Calculated properties

O vacancy close to the GaN(1-100)/SiO2 interface (5.4 Å into the amorphous SiO2 from interface 2, at a site bonded to 2 Si) was studied in HSE (remark: one site in one model; shallow levels aren't counted), where its stable defect charge at E_F − E_V = 0, with E_V that of GaN equals 2 e and its charge state with the lowest formation energy for E_F at the CBM of GaN equals 0.00 e.
Within r²SCAN, interstitial hydrogen close to the interface between pseudomorphic Al0.25Ga0.75N and GaN(0001) (5.0 Å into the Al0.25Ga0.75N from interface 1, the Ga face, (0001), of GaN against Al0.25Ga0.75N, bonded to 1 Ga + 1 N at charge +1, bonded to 1 Al + 2 Ga at charge -1) (remark: one site in one model; shallow levels aren't counted) is found to have a stable defect charge at E_F − E_V = 0, with E_V that of GaN of 1 e and a charge state with the lowest formation energy for E_F at the CBM of GaN of -1 e.
Within TASK, a vacant N site near the interface of Si3N4 on both polar faces of GaN (3.4 Å into the amorphous Si3N4 from interface 1, the Ga face, (0001), of GaN against Si3N4, at a site bonded to 3 Si) (remark: one site in one model; shallow levels aren't counted) is found to have a stable defect charge at E_F − E_V = 0, with E_V that of GaN of 1 e and a charge state with the lowest formation energy for E_F at the CBM of GaN of -1 e.
Within HSE, O vacancy close to the GaN(0001)/Al2O3 interface (0.8 Å into the amorphous Al2O3 from interface 1, the Ga face, (0001), of GaN against Al2O3, at a site bonded to 2 Al + 1 Ga) (remark: one site in one model; shallow levels aren't counted; a lower structure may be missing) is found to have a stable defect charge at E_F − E_V = 0, with E_V that of GaN of 2 e and a charge state with the lowest formation energy for E_F at the CBM of GaN of 0.00 e.